Simulation summary

Within MACE-MPA-0 (machine-learned potential), trigonal ordered Mg0.75Zn0.25S (space group #156) is found to have a volume of 22.4 Å³/atom.
Within CHGNet 0.3.0+D3(BJ) (machine-learned potential), NiBr2 (space group R-3m) (+1.6% biaxial strain in the (0001) plane) is found to have a lowest optical phonon at the zone centre (negative if imaginary) of 58.05 cm⁻¹.
NbV4Pd4P4 (space group I4/m) was studied in PBE, where its magnetic moment equals 0.00 μB/atom.
Ga3PAsSb (space group Imm2) was studied in HSE06, where its theoretical band gap equals 1.26 eV.
monoclinic LuYSi2O7 (space group #5) ([010] axis strained uniaxially by +1.5%) was studied in HSE06@PBE, where its theoretical smallest direct gap equals 6.723 eV.
Within PBEsol, a nanosheet of ordered Hf0.5Zr0.5SSe (strained +0.75% along both in-plane axes) is found to have an electron affinity of 5.23 eV.
tetragonal tantalum tetratelluride (space group #124) was studied in PBEsol, where its elastic constant C44 equals 10.62 GPa.
Within PBE+D3, monoclinic AlInO3 (space group #9) (uniaxial ε_[010] = +3%, ε⊥ = 0) is found to have a theoretical smallest direct gap of 2.075 eV.
Within r2SCAN, tetragonal In3PSb2 (space group #139) is found to have a lattice constant a of 4.185 Å, a lattice constant c of 17.76 Å, a density of 6.609 g/cm³, a mean distance to the nearest neighbour of 2.831 Å, a shortest distance from In to its first shell of neighbours of 2.693 Å and a longest distance from In to its first shell of neighbours of 3.199 Å.
Within PBEsol, elpasolite InKRb2F6 (biaxially strained by +3.6% in the (001) plane) is found to have a hole mass (harmonic mean over directions) of 2.255 m_e, an energy relative to the unstrained cell of 10.26 meV/atom and a mean in-plane stress, positive in tension of 2.501 GPa.
Within PBE+U, orthorhombic GeVFeO4 (space group #19) is found to have a lattice constant a of 5.074 Å, a lattice constant b of 6.237 Å and a lattice constant c of 10.72 Å.
rhombohedral GaYO3 (space group #155) (R32 ordered phase, 71% dissimilar pairs) was studied in PBEsol, where its volume equals 12.0 Å³/atom.
trigonal HfWV2N4 (space group #156) was studied in PET-OMat-S (machine-learned potential), where its lowest optical phonon at the zone centre (negative if imaginary) equals 59.34 cm⁻¹.
tetragonal ordered KTa0.5Nb0.5O3 (space group #123) was studied in LDA, where its volume equals 12.4 Å³/atom.
pyrochlore indium germanate (biaxially strained by +2.4% in the (001) plane) was studied in r2SCAN, where its density equals 6.744 g/cm³, its mean distance to the nearest neighbour equals 1.967 Å, its shortest distance from In to its first shell of neighbours equals 2.136 Å, its longest distance from In to its first shell of neighbours equals 2.136 Å and its strain normal to the (001) plane equals -1.450 %.
Within LDA, tetragonal CoFeB2 (space group #119) (biaxially strained by -1.5% in the (001) plane) is found to have a density of states within about 0.2 eV of the Fermi level of 0.612 states/eV per atom, a spin polarisation near the Fermi level of -41.70 % and a largest spin moment on one atom of 1.405 μB.